First-principles data

According to BEEF-vdW, Ga$_7$PAs$_4$Sb$_2$ (R3m, rhombohedral) has a ΔH$_f$ of -0.27 eV per atom.